- ScCdCsSe3 (Cmcm): r²SCAN+rVV10, harmonic r2SCAN wavenumber of the lowest Γ-point optical phonon (negative when imaginary) 41 cm⁻¹, r2SCAN maximum zone-center phonon frequency without the nonanalytic correction 249 cm⁻¹, lowest wavenumber of the cell-doubling phonons calculated with r2SCAN (negative if imaginary) 25 cm⁻¹, r2SCAN imaginary soft-mode frequency (most negative value, 0 if none) 0 cm⁻¹, max. phonon freq. (r2SCAN) 265 cm⁻¹, average phonon frequency ⟨ω⟩ calculated with r2SCAN 123 cm⁻¹
- MgCa3Li8F16 (P4/nmm): r²SCAN, harmonic r2SCAN wavenumber of the lowest Γ-point optical phonon (negative when imaginary) 33 cm⁻¹, r2SCAN maximum zone-center phonon frequency without the nonanalytic correction 623 cm⁻¹, lowest wavenumber of the cell-doubling phonons calculated with r2SCAN (negative if imaginary) 18 cm⁻¹, r2SCAN imaginary soft-mode frequency (most negative value, 0 if none) 0 cm⁻¹, max. phonon freq. (r2SCAN) 655 cm⁻¹, average phonon frequency ⟨ω⟩ calculated with r2SCAN 308 cm⁻¹
- Na2MgF4 (Pbam): r²SCAN+rVV10, harmonic r2SCAN wavenumber of the lowest Γ-point optical phonon (negative when imaginary) 100 cm⁻¹, r2SCAN maximum zone-center phonon frequency without the nonanalytic correction 562 cm⁻¹, lowest wavenumber of the cell-doubling phonons calculated with r2SCAN (negative if imaginary) 62 cm⁻¹, r2SCAN imaginary soft-mode frequency (most negative value, 0 if none) 0 cm⁻¹, max. phonon freq. (r2SCAN) 584 cm⁻¹, average phonon frequency ⟨ω⟩ calculated with r2SCAN 276 cm⁻¹
- Hf4Cs8AsF21 (P3m1): r²SCAN, harmonic r2SCAN wavenumber of the lowest Γ-point optical phonon (negative when imaginary) 26 cm⁻¹, r2SCAN maximum zone-center phonon frequency without the nonanalytic correction 579 cm⁻¹, lowest wavenumber of the cell-doubling phonons calculated with r2SCAN (negative if imaginary) 18 cm⁻¹, r2SCAN imaginary soft-mode frequency (most negative value, 0 if none) 0 cm⁻¹, max. phonon freq. (r2SCAN) 580 cm⁻¹, average phonon frequency ⟨ω⟩ calculated with r2SCAN 193 cm⁻¹
- Be2Na2AsP (P-6m2): r²SCAN, harmonic r2SCAN wavenumber of the lowest Γ-point optical phonon (negative when imaginary) 85 cm⁻¹, r2SCAN maximum zone-center phonon frequency without the nonanalytic correction 626 cm⁻¹, lowest wavenumber of the cell-doubling phonons calculated with r2SCAN (negative if imaginary) 46 cm⁻¹, r2SCAN imaginary soft-mode frequency (most negative value, 0 if none) 0 cm⁻¹, max. phonon freq. (r2SCAN) 661 cm⁻¹, average phonon frequency ⟨ω⟩ calculated with r2SCAN 286 cm⁻¹
- ReLaH9 (P-6m2), element: H: r²SCAN, harmonic r2SCAN wavenumber of the lowest Γ-point optical phonon (negative when imaginary) 102 cm⁻¹, r2SCAN maximum zone-center phonon frequency without the nonanalytic correction 1963 cm⁻¹, lowest wavenumber of the cell-doubling phonons calculated with r2SCAN (negative if imaginary) 59 cm⁻¹, r2SCAN imaginary soft-mode frequency (most negative value, 0 if none) 0 cm⁻¹, max. phonon freq. (r2SCAN) 1963 cm⁻¹, average phonon frequency ⟨ω⟩ calculated with r2SCAN 940 cm⁻¹
- ThZr2B6 (P6/mmm): r²SCAN, harmonic r2SCAN wavenumber of the lowest Γ-point optical phonon (negative when imaginary) 116 cm⁻¹, r2SCAN maximum zone-center phonon frequency without the nonanalytic correction 741 cm⁻¹, lowest wavenumber of the cell-doubling phonons calculated with r2SCAN (negative if imaginary) 66 cm⁻¹, r2SCAN imaginary soft-mode frequency (most negative value, 0 if none) 0 cm⁻¹, max. phonon freq. (r2SCAN) 745 cm⁻¹, average phonon frequency ⟨ω⟩ calculated with r2SCAN 449 cm⁻¹
- TaLaON2 (Pmc21): r²SCAN, harmonic r2SCAN wavenumber of the lowest Γ-point optical phonon (negative when imaginary) 67 cm⁻¹, r2SCAN maximum zone-center phonon frequency without the nonanalytic correction 925 cm⁻¹, lowest wavenumber of the cell-doubling phonons calculated with r2SCAN (negative if imaginary) 38 cm⁻¹, r2SCAN imaginary soft-mode frequency (most negative value, 0 if none) 0 cm⁻¹, max. phonon freq. (r2SCAN) 952 cm⁻¹, average phonon frequency ⟨ω⟩ calculated with r2SCAN 327 cm⁻¹
- CuLiK2Te2 (P-4m2), element: Cu: r²SCAN+rVV10, harmonic r2SCAN wavenumber of the lowest Γ-point optical phonon (negative when imaginary) 65 cm⁻¹, r2SCAN maximum zone-center phonon frequency without the nonanalytic correction 341 cm⁻¹, lowest wavenumber of the cell-doubling phonons calculated with r2SCAN (negative if imaginary) 24 cm⁻¹, r2SCAN imaginary soft-mode frequency (most negative value, 0 if none) 0 cm⁻¹, max. phonon freq. (r2SCAN) 343 cm⁻¹, average phonon frequency ⟨ω⟩ calculated with r2SCAN 134 cm⁻¹
- LaRh2Ge7 (Cmmm): r²SCAN, harmonic r2SCAN wavenumber of the lowest Γ-point optical phonon (negative when imaginary) 28 cm⁻¹, r2SCAN maximum zone-center phonon frequency without the nonanalytic correction 277 cm⁻¹, lowest wavenumber of the cell-doubling phonons calculated with r2SCAN (negative if imaginary) 16 cm⁻¹, r2SCAN imaginary soft-mode frequency (most negative value, 0 if none) 0 cm⁻¹, max. phonon freq. (r2SCAN) 293 cm⁻¹, average phonon frequency ⟨ω⟩ calculated with r2SCAN 147 cm⁻¹
- BaSb2 (P21/m): r²SCAN+rVV10, harmonic r2SCAN wavenumber of the lowest Γ-point optical phonon (negative when imaginary) 45 cm⁻¹, r2SCAN maximum zone-center phonon frequency without the nonanalytic correction 166 cm⁻¹, lowest wavenumber of the cell-doubling phonons calculated with r2SCAN (negative if imaginary) 7 cm⁻¹, r2SCAN imaginary soft-mode frequency (most negative value, 0 if none) 0 cm⁻¹, max. phonon freq. (r2SCAN) 170 cm⁻¹, average phonon frequency ⟨ω⟩ calculated with r2SCAN 93 cm⁻¹
- rock-salt ScSe (Fm-3m): r²SCAN, harmonic r2SCAN wavenumber of the lowest Γ-point optical phonon (negative when imaginary) 237 cm⁻¹, r2SCAN maximum zone-center phonon frequency without the nonanalytic correction 237 cm⁻¹, lowest wavenumber of the cell-doubling phonons calculated with r2SCAN (negative if imaginary) 35 cm⁻¹, r2SCAN imaginary soft-mode frequency (most negative value, 0 if none) 0 cm⁻¹, max. phonon freq. (r2SCAN) 239 cm⁻¹, average phonon frequency ⟨ω⟩ calculated with r2SCAN 154 cm⁻¹
- Zn2SrAs2 (P-3m1), element: Sr: r²SCAN, harmonic r2SCAN wavenumber of the lowest Γ-point optical phonon (negative when imaginary) 66 cm⁻¹, r2SCAN maximum zone-center phonon frequency without the nonanalytic correction 193 cm⁻¹, lowest wavenumber of the cell-doubling phonons calculated with r2SCAN (negative if imaginary) 37 cm⁻¹, r2SCAN imaginary soft-mode frequency (most negative value, 0 if none) 0 cm⁻¹, max. phonon freq. (r2SCAN) 228 cm⁻¹, average phonon frequency ⟨ω⟩ calculated with r2SCAN 138 cm⁻¹
- Sn16Pd17Hf17H4 (I-4), element: Sn: r²SCAN, harmonic r2SCAN wavenumber of the lowest Γ-point optical phonon (negative when imaginary) 39 cm⁻¹, r2SCAN maximum zone-center phonon frequency without the nonanalytic correction 1610 cm⁻¹, lowest wavenumber of the cell-doubling phonons calculated with r2SCAN (negative if imaginary) 27 cm⁻¹, r2SCAN imaginary soft-mode frequency (most negative value, 0 if none) 0 cm⁻¹, max. phonon freq. (r2SCAN) 1610 cm⁻¹, average phonon frequency ⟨ω⟩ calculated with r2SCAN 192 cm⁻¹
- Li4TeO5 (P-1): r²SCAN, harmonic r2SCAN wavenumber of the lowest Γ-point optical phonon (negative when imaginary) 83 cm⁻¹, r2SCAN maximum zone-center phonon frequency without the nonanalytic correction 744 cm⁻¹, lowest wavenumber of the cell-doubling phonons calculated with r2SCAN (negative if imaginary) -35 cm⁻¹, r2SCAN imaginary soft-mode frequency (most negative value, 0 if none) -35 cm⁻¹, max. phonon freq. (r2SCAN) 797 cm⁻¹
- Cu2OF2 (Ibam): harmonic phonons (r²SCAN, with PBEsol's Born charges) r2SCAN wavenumber of the lowest Γ-point optical phonon (negative when imaginary) -31 cm⁻¹, r2SCAN maximum zone-center phonon frequency without the nonanalytic correction 670 cm⁻¹, lowest wavenumber of the cell-doubling phonons calculated with r2SCAN (negative if imaginary) -49 cm⁻¹, r2SCAN imaginary soft-mode frequency (most negative value, 0 if none) -49 cm⁻¹, max. phonon freq. (r2SCAN) 675 cm⁻¹
- GdReH9 (P-6m2), element: H: r²SCAN, harmonic r2SCAN wavenumber of the lowest Γ-point optical phonon (negative when imaginary) 91 cm⁻¹, r2SCAN maximum zone-center phonon frequency without the nonanalytic correction 2047 cm⁻¹, lowest wavenumber of the cell-doubling phonons calculated with r2SCAN (negative if imaginary) 57 cm⁻¹, r2SCAN imaginary soft-mode frequency (most negative value, 0 if none) 0 cm⁻¹, max. phonon freq. (r2SCAN) 2047 cm⁻¹, average phonon frequency ⟨ω⟩ calculated with r2SCAN 940 cm⁻¹
- PtLiH2 (P4/mmm): r²SCAN, harmonic r2SCAN wavenumber of the lowest Γ-point optical phonon (negative when imaginary) 230 cm⁻¹, r2SCAN maximum zone-center phonon frequency without the nonanalytic correction 1573 cm⁻¹, lowest wavenumber of the cell-doubling phonons calculated with r2SCAN (negative if imaginary) 62 cm⁻¹, r2SCAN imaginary soft-mode frequency (most negative value, 0 if none) 0 cm⁻¹, max. phonon freq. (r2SCAN) 1828 cm⁻¹, average phonon frequency ⟨ω⟩ calculated with r2SCAN 560 cm⁻¹
- Sc3Li10TeBr17 (I-4c2): r²SCAN, harmonic r2SCAN wavenumber of the lowest Γ-point optical phonon (negative when imaginary) 33 cm⁻¹, r2SCAN maximum zone-center phonon frequency without the nonanalytic correction 345 cm⁻¹, r2SCAN imaginary soft-mode frequency (most negative value, 0 if none) 0 cm⁻¹, max. phonon freq. (r2SCAN) 345 cm⁻¹, average phonon frequency ⟨ω⟩ calculated with r2SCAN 141 cm⁻¹, upper bound over lower bound of the lowest forbidden phonon frequency range (DFT-r2SCAN, 1 if there is none) 1
- PaTlOCl4 (C2/m): r²SCAN+rVV10, harmonic r2SCAN wavenumber of the lowest Γ-point optical phonon (negative when imaginary) 21 cm⁻¹, r2SCAN maximum zone-center phonon frequency without the nonanalytic correction 438 cm⁻¹, lowest wavenumber of the cell-doubling phonons calculated with r2SCAN (negative if imaginary) 13 cm⁻¹, r2SCAN imaginary soft-mode frequency (most negative value, 0 if none) 0 cm⁻¹, max. phonon freq. (r2SCAN) 683 cm⁻¹, average phonon frequency ⟨ω⟩ calculated with r2SCAN 156 cm⁻¹
- AgYS2 (R-3m): r²SCAN+rVV10, harmonic r2SCAN wavenumber of the lowest Γ-point optical phonon (negative when imaginary) 48 cm⁻¹, r2SCAN maximum zone-center phonon frequency without the nonanalytic correction 281 cm⁻¹, lowest wavenumber of the cell-doubling phonons calculated with r2SCAN (negative if imaginary) 17 cm⁻¹, r2SCAN imaginary soft-mode frequency (most negative value, 0 if none) 0 cm⁻¹, max. phonon freq. (r2SCAN) 312 cm⁻¹, average phonon frequency ⟨ω⟩ calculated with r2SCAN 156 cm⁻¹
- MoLi4O5 (P-1): r²SCAN, harmonic r2SCAN wavenumber of the lowest Γ-point optical phonon (negative when imaginary) 82 cm⁻¹, r2SCAN maximum zone-center phonon frequency without the nonanalytic correction 822 cm⁻¹, lowest wavenumber of the cell-doubling phonons calculated with r2SCAN (negative if imaginary) 53 cm⁻¹, r2SCAN imaginary soft-mode frequency (most negative value, 0 if none) 0 cm⁻¹, max. phonon freq. (r2SCAN) 860 cm⁻¹, average phonon frequency ⟨ω⟩ calculated with r2SCAN 390 cm⁻¹
- CaBa2Br6 (P-62m): r²SCAN+rVV10, harmonic r2SCAN wavenumber of the lowest Γ-point optical phonon (negative when imaginary) 62 cm⁻¹, r2SCAN maximum zone-center phonon frequency without the nonanalytic correction 154 cm⁻¹, lowest wavenumber of the cell-doubling phonons calculated with r2SCAN (negative if imaginary) 6 cm⁻¹, r2SCAN imaginary soft-mode frequency (most negative value, 0 if none) 0 cm⁻¹, max. phonon freq. (r2SCAN) 200 cm⁻¹, average phonon frequency ⟨ω⟩ calculated with r2SCAN 97 cm⁻¹
- PbCaSr (Pnma), element: Sr: r²SCAN, harmonic r2SCAN wavenumber of the lowest Γ-point optical phonon (negative when imaginary) 50 cm⁻¹, r2SCAN maximum zone-center phonon frequency without the nonanalytic correction 183 cm⁻¹, lowest wavenumber of the cell-doubling phonons calculated with r2SCAN (negative if imaginary) 31 cm⁻¹, r2SCAN imaginary soft-mode frequency (most negative value, 0 if none) 0 cm⁻¹, max. phonon freq. (r2SCAN) 190 cm⁻¹, average phonon frequency ⟨ω⟩ calculated with r2SCAN 102 cm⁻¹